{"formula": "CBr⁻ formation by electron attachment to gas-phase CBrI with loss of a neutral iodine atom", "xc": "CCSD(T)//ωB97X-D3(BJ)", "remark": "not checked against measurements", "thermodynamic threshold (T = 0 K) [eV]": 0.53}
{"formula": "gas-phase electron-impact dissociative ionization PH(OH) + e⁻ → OH⁺ + PH + 2e⁻", "xc": "PBE0-D3(BJ)//ωB97X-D3(BJ)", "remark": "not checked against measurements", "thermodynamic threshold (T = 0 K) [eV]": 16.69}
{"formula": "formation of the ReF3⁺/O⁻ ion pair in electron collisions with free ReOF3 molecules", "xc": "r2SCAN-D4//ωB97X-D3(BJ)", "remark": "not checked against measurements", "thermodynamic threshold (T = 0 K) [eV]": 13.82}
{"formula": "gas-phase dissociative electron attachment e⁻ + BH3(NHMe2) → BH2(NHMe2) + H⁻", "xc": "ωB97M-V//ωB97X-D3(BJ)", "remark": "not checked against measurements", "thermodynamic threshold (T = 0 K) [eV]": 3.61}
{"formula": "dissociative electron capture by gaseous NH2F to form atomic hydrogen and NHF⁻ (a loose cluster of fragments)", "xc": "PBE0-D3(BJ)//ωB97X-D3(BJ)", "remark": "not checked against measurements", "thermodynamic threshold (T = 0 K) [eV]": 2.53}
{"formula": "gas-phase dissociative ionization e⁻ + SbEt → Sb⁺ + C2H5 + 2 e⁻", "xc": "PBE0-D3(BJ)//ωB97X-D3(BJ)", "remark": "not checked against measurements; an atom's spin-orbit lowering may be too small", "thermodynamic threshold (T = 0 K) [eV]": 10.67}
{"formula": "gas-phase dissociative electron attachment e⁻ + SeMe(vinyl) → Se(vinyl) + CH3⁻", "xc": "ωB97M-V//ωB97X-D3(BJ)", "remark": "not checked against measurements", "thermodynamic threshold (T = 0 K) [eV]": 2.52}
{"formula": "GeBr2⁻ formation by electron attachment to gas-phase GeClBr2 with loss of a neutral chlorine atom", "xc": "CCSD(T)//ωB97X-D3(BJ)", "remark": "not checked against measurements", "thermodynamic threshold (T = 0 K) [eV]": 0.34}
{"formula": "gas-phase electron-impact dissociative ionization e + WCl5(SH) → WCl5⁺ + SH + 2e", "xc": "ωB97M-V//ωB97X-D3(BJ)", "remark": "not checked against measurements", "thermodynamic threshold (T = 0 K) [eV]": 9.94}
{"formula": "reaction WHCl4(g) + e⁻ → WCl4(g) + H⁻(g)", "xc": "CCSD(T)//ωB97X-D3(BJ)", "remark": "not checked against measurements", "thermodynamic threshold (T = 0 K) [eV]": 1.19}
{"formula": "gas-phase DEA pathway of CF2CFCF2 with C2F3⁻ as the ionic fragment and CF2 as the neutral fragment", "case": "parent molecule: pentafluoroallyl radical", "xc": "B2GP-PLYP-D3(BJ)//ωB97X-D3(BJ)", "remark": "not checked against measurements", "thermodynamic threshold (T = 0 K) [eV]": 0.97}
{"formula": "gas-phase ion-pair formation e⁻ + RhCp → Rh⁺ + Cp⁻ + e⁻", "xc": "PBE0-D3(BJ)//ωB97X-D3(BJ)", "remark": "not checked against measurements; an atom's spin-orbit lowering may be too small", "thermodynamic threshold (T = 0 K) [eV]": 8.87}
{"formula": "the gas-phase dissociative electron attachment e⁻ + ReO2Me → Re(O)Me⁻ + O", "xc": "CCSD(T)//ωB97X-D3(BJ)", "remark": "not checked against measurements; some of this molecule's thresholds have a large triples correction; a ground state's spin is unsure", "thermodynamic threshold (T = 0 K) [eV]": 5.81}
{"formula": "gas-phase dissociative ionization e⁻ + nPr → C3H6 + H⁺ + 2 e⁻", "case": "parent molecule: propyl radical", "xc": "CCSD(T)//ωB97X-D3(BJ)", "remark": "not checked against measurements", "thermodynamic threshold (T = 0 K) [eV]": 14.97}
{"formula": "gas-phase ion-pair process e⁻ + W(OH)2 → W(OH)⁺ + OH⁻ + e⁻", "xc": "B2GP-PLYP-D3(BJ)//ωB97X-D3(BJ)", "remark": "not checked against measurements; a ground state's spin is unsure", "thermodynamic threshold (T = 0 K) [eV]": 11.13}
{"formula": "gas-phase electron-impact dissociative ionization e + Ti(NH2)4 → Ti(NH2)3⁺ + NH2 + 2e", "xc": "B2GP-PLYP-D3(BJ)//ωB97X-D3(BJ)", "remark": "not checked against measurements", "thermodynamic threshold (T = 0 K) [eV]": 9.99}
{"formula": "the gas-phase dissociative ionization e⁻ + SnMe3(dmp) → SnMe2(dmp) + CH3⁺ + 2 e⁻", "case": "dmp: 3-dimethylaminopropyl", "xc": "ωB97M-V//ωB97X-D3(BJ)", "remark": "not checked against measurements", "thermodynamic threshold (T = 0 K) [eV]": 12.68}
{"formula": "gas-phase dissociative ionization e⁻ + PtMe3(OH) → PtMe2(OH)⁺ + CH3 + 2 e⁻", "xc": "ωB97M-V//ωB97X-D3(BJ)", "remark": "not checked against measurements", "thermodynamic threshold (T = 0 K) [eV]": 9.97}
{"formula": "gas-phase dissociative ionization e⁻ + ZrF4(NHMe2) → ZrF3(NHMe2) + F⁺ + 2 e⁻", "xc": "B2GP-PLYP-D3(BJ)//ωB97X-D3(BJ)", "remark": "not checked against measurements", "thermodynamic threshold (T = 0 K) [eV]": 24.15}
{"formula": "gas-phase ion-pair formation e⁻ + GeMe2(iPr) → GeMe(iPr)⁺ + CH3⁻ + e⁻", "xc": "ωB97M-V//ωB97X-D3(BJ)", "remark": "not checked against measurements", "thermodynamic threshold (T = 0 K) [eV]": 9.54}
{"formula": "gas-phase ion-pair formation e⁻ + InMe2(NH3) → InMe(NH3)⁺ + CH3⁻ + e⁻", "xc": "PBE0-D3(BJ)//ωB97X-D3(BJ)", "remark": "not checked against measurements", "thermodynamic threshold (T = 0 K) [eV]": 7.81}
{"formula": "gas-phase ion-pair formation e⁻ + c-C4H2F4 → C4H2F3⁺ (SMILES F[C]1C=CC1(F)F) + F⁻ + e⁻", "case": "parent molecule: 3,3,4,4-tetrafluorocyclobutene", "xc": "ωB97M-V//ωB97X-D3(BJ)", "remark": "not checked against measurements", "thermodynamic threshold (T = 0 K) [eV]": 9.41}
{"formula": "the gas-phase ion-pair formation e⁻ + Hf(NEt2) → Hf⁺ + NEt2⁻ + e⁻", "xc": "B2GP-PLYP-D3(BJ)//ωB97X-D3(BJ)", "remark": "not checked against measurements; an atom's spin-orbit lowering may be too small", "thermodynamic threshold (T = 0 K) [eV]": 9.84}
{"formula": "gas-phase dissociative ionization e⁻ + GaMe(iPr) → GaMe⁺ + iPr + 2 e⁻", "xc": "PBE0-D3(BJ)//ωB97X-D3(BJ)", "remark": "not checked against measurements", "thermodynamic threshold (T = 0 K) [eV]": 8.74}
{"formula": "the gas-phase dissociative electron attachment e⁻ + CuO2 → CuO⁻ + O", "xc": "PBE0-D3(BJ)//ωB97X-D3(BJ)", "remark": "not checked against measurements; the double hybrid and the other functionals disagree; a ground state's spin is unsure", "thermodynamic threshold (T = 0 K) [eV]": 1.31}
{"formula": "the gas-phase dissociative ionization e⁻ + CoO(OH)2 → CoO(OH) + OH⁺ + 2 e⁻", "xc": "PBE0-D3(BJ)//ωB97X-D3(BJ)", "remark": "not checked against measurements; the double hybrid and the other functionals disagree", "thermodynamic threshold (T = 0 K) [eV]": 15.10}
{"formula": "gas-phase ion-pair formation e⁻ + Sc(SiMe3)Cl2 → Sc(SiMe3)Cl⁺ (rearranged) + Cl⁻ + e⁻", "xc": "ωB97M-V//ωB97X-D3(BJ)", "remark": "not checked against measurements", "thermodynamic threshold (T = 0 K) [eV]": 7.49}
{"formula": "I⁺ fragment ion production via e⁻ + SiHBrI → SiHBr + I⁺ + 2e⁻ in the gas phase", "xc": "PBE0-D3(BJ)//ωB97X-D3(BJ)", "remark": "not checked against measurements", "thermodynamic threshold (T = 0 K) [eV]": 12.50}
{"formula": "the gas-phase dissociative electron attachment e⁻ + C6F14 → n-C4F9 + C2F5⁻", "case": "parent molecule: perfluorohexane", "xc": "PBE0-D3(BJ)//ωB97X-D3(BJ)", "remark": "not checked against measurements", "thermodynamic threshold (T = 0 K) [eV]": 1.73}
{"formula": "the gas-phase dissociative ionization e⁻ + ZrCl4(SMe2) → ZrCl4 + Me2S⁺ + 2 e⁻", "xc": "ωB97M-V//ωB97X-D3(BJ)", "remark": "not checked against measurements", "thermodynamic threshold (T = 0 K) [eV]": 9.34}
{"formula": "Br⁺ fragment ion production via e⁻ + ZrBr3 → ZrBr2 + Br⁺ + 2e⁻ in the gas phase", "xc": "ωB97M-V//ωB97X-D3(BJ)", "remark": "not checked against measurements", "thermodynamic threshold (T = 0 K) [eV]": 16.19}
{"formula": "the gas-phase ion-pair formation e⁻ + MoCpCl(CO)3 → MoCl(CO)3⁻ + Cp⁺ + e⁻", "xc": "PBE0-D3(BJ)//ωB97X-D3(BJ)", "remark": "not checked against measurements", "thermodynamic threshold (T = 0 K) [eV]": 8.09}